DFT results

post-perovskite CaPtO3 / r²SCAN / shear modulus: 81 GPa / Young's modulus: 209 GPa
As1 Ga7 N6 [R3] / r²SCAN / shear modulus: 96 GPa / Young's modulus: 241 GPa
H6 K1 Ni2 Sr1 [Fm-3m] / r²SCAN / shear modulus: 53 GPa / Young's modulus: 129 GPa
Ge3 Li1 N4 [Pca2_1] / r2SCAN+rVV10 / shear modulus: 87 GPa / Young's modulus: 213 GPa